DD-RSH-CAM gives indium-site magnesium in In₂SSe₂ (space group I4₁md) (remark: further charges may be stable) a transition level above valence band (+1/0) of 0.83 eV, a transition level below conduction band (+1/0) of 2.26 eV, a transition level above valence band (0/-1) of 0.87 eV and a transition level below conduction band (0/-1) of 2.22 eV. r2SCAN predicts that Cu and Sn on each other's sites in Cu6SnWS8 (space group F-43m) (charge: 0) has an energy to exchange two nearby atoms of 3.17 eV. r2SCAN with HSE06 band edges gives a missing beryllium atom in BeO₄Zn₃ (space group Pmn2₁) a transition level above valence band (+3/+2) of 0.06 eV, a transition level below conduction band (+3/+2) of 3.42 eV, a transition level above valence band (+2/+1) of 0.65 eV, a transition level below conduction band (+2/+1) of 2.83 eV, a transition level above valence band (-1/-2) of 2.01 eV and a transition level below conduction band (-1/-2) of 1.47 eV. HSE06 gives the (010) facet of O₃TaZn (space group P-1) (Ta termination above half a plane of O and Zn, from the bulk band edges) an electron affinity of 4.36 eV. r2SCAN with HSE06 band edges gives antisite tin on the beryllium sublattice in chalcopyrite BeP₂Sn (under the most favorable growth conditions for the defect) (remark: further charges may be stable) a formation energy with Fermi level in mid gap of 1.09 eV. HSE06 gives Al on Ga's site next to C on O's site in β-Ga2O3 (space group C2/m) a binding energy (positive if they attract) (Fermi level at the conduction band's bottom) of -0.54 eV and a binding energy (positive if they attract) (between neutral defects) of -0.51 eV. HSE06 predicts that oxygen-site fluorine in α-Bi₂Mo₃O₁₂ (4e Wyckoff site, (x, y, z) = (0.38, 0.21, 0.43)) (remark: further charges may be stable) has a transition level above valence band (+1/0) of 2.84 eV and a transition level below conduction band (+1/0) of 0.84 eV. r2SCAN gives the (10-10) facet of Al₂GdSi₂ (space group P-3m1) (half a plane of Gd termination above AlSi) a moment within spheres of topmost atoms (Gd) of 7.18 μB. r2SCAN predicts that a single sulfur impurity atom in Cr₃NNb₃ (space group Fd-3m) (remark: it replaces Cr) has a heat of solution at saturation of 1.22 eV and a change of volume of -2.1 Å³ per solute atom. r2SCAN predicts that the (01-1) facet of Ba₃O₁₁Te₄ (space group P-1) (O termination above O, half a plane of O, Te and Te) has an outer atoms move out from slab middle (O) of -0.31 Å. r2SCAN gives the (010) facet of B₄Cr₂MnMo₃ (space group Amm2) (Mo termination above 2 Cr) a work function of 4.63 eV. r2SCAN+rVV10 predicts that the (311) facet of Pb₇SnTe₈ (space group Fm-3m) (half a plane of Pb termination above half a plane of Te, PbSn (out of Pb₃Sn) and 4 Te, from the bulk band edges) has an electron affinity of 3.51 eV.